compound; space group; system; functional; result
In₂GaP₂As; #156; biaxial ε_∥ = +3%, (101̄0) plane; DFT (PBEsol); "c-axis lattice parameter 10.41 Å; D_calc 4.739 g cm⁻³; average nearest-neighbour interatomic distance 2.512 Å; minimum distance from As to its nearest neighbors 2.496 Å; largest As–ligand distance in the first coordination shell 2.605 Å; strain along the (101̄0) plane normal -2.099 %"
ZnGeAs₂; #160; -; DFT (PBE); "D(E) averaged from about 0.2 eV below to about 0.2 eV above E_F 0.175 states/eV per atom; average v_F 4.433 10⁵ m/s; energy per atom referenced to the I4̄2d structure 57.81 meV atom⁻¹"
ordered Ge₁.₅Si₁.₅N₄; #174; external pressure of 10 GPa; MACE-MPA-0 (machine-learned potential); volume 11.1 Å³ per atom
SmFe₂Sb₂; #139; -; DFT (PBE); E_form -0.27 eV/atom
PbAl₂HfO₆; #123; -; HSE06@PBE; theoretical bandgap energy 3.52 eV
Co₂OS; #187; external pressure of 10 GPa; DFT (PBE); volume 10.0 Å³ per atom
Au₃TaS₂Te₂; #35; under biaxial strain of -2.4% in the (010) plane, other dimensions fixed; SCAN; average electron effective mass 0.26 mₑ
Cu₂ScGaO₄; #164; -; RPBE; volume 12.7 Å³ per atom
InTe; Fm-3m; -3.6% biaxial strain in the (001) plane, other dimensions held; DFT (PBEsol); lowest q = 0 optical phonon frequency ν_opt (minus sign if imaginary) 75.13 cm-1
ordered Si₀.₅Ge₀.₅; #11; biaxial ε_∥ = +2.4%, (001) plane; Tersoff (force field); lowest q = 0 optical phonon frequency ν_opt (minus sign if imaginary) 123.7 cm-1
MgPbO2; P4mm; -; rev-vdW-DF2; "D_calc 6.088 g cm⁻³; average nearest-neighbour interatomic distance 2.146 Å; cell length a 3.996 Å; c-axis lattice parameter 13.50 Å; Pb-site bond length averaged over the 4 nearest neighbours 2.336 Å"
Al3PAs2; P3m1; -; MS2; theoretical lowest direct bandgap 2.591 eV